{"compound": "Mg2CdZn2Te5", "space_group": "No. 119", "system": "(100) surface, thickness t = 8.9 Å", "method": "DFT-HSE06", "calculated minimum direct band gap [eV]": 2.647}
{"compound": "Y6NiIn2", "space_group": "No. 189", "system": "Vac_Y[0] (14-fold site), 27-atom cell, μi = μi(pure element)", "method": "DFT-PBEsol", "energy of formation [eV]": 2.1}
{"compound": "HfPtAl", "space_group": "No. 190", "system": "Sc_Hf, 1-in-12 replacement", "method": "DFT-r2SCAN", "cell length a [Å]": 7.102, "c-axis length [Å]": 7.161, "average bond length at the dopant site (11 nearest neighbors) [Å]": 2.960, "relative change in volume per atom [%]": 0.094}
{"compound": "TiGaAl", "space_group": "I41/amd", "system": "Zr substituting for Ti, 1 in 8", "method": "DFT (LDA)", "remark": "doubtful: it includes the strain energy of another functional's geometry", "ΔE_sub [eV]": -0.1}